First-principles data

methylated a-SiO2 (SiOCH model) with 2.8 Si-CH3 and 1.4 OH per nm², reaction O-H* + Ru(PhEt)(Et-chd) → O-Ru(PhEt)(Et-chd·H)* (Ru(PhEt)(Et-chd) = (1-ethyl-1,4-cyclohexadiene)(ethylbenzene)ruthenium) at a full inhibitor layer of bis(dimethylamino)dimethylsilane (bound by SiMe2(NMe2)2 + H* → SiC4H12N* + C2H7N; 0.7 per nm²), cell footprint 1.45 nm² by r2SCAN+rVV10 (remark: one patch of a glass that a learned potential made; the slab may have a lower form) → q_Bader of the reacting O atom at the transition state -1.58 e, q_Bader of the reacting H atom at the transition state 0.10 e, q_Bader of the reacting Ru atom at the transition state 0.84 e, q_Bader of the reacting C atom at the transition state -0.06 e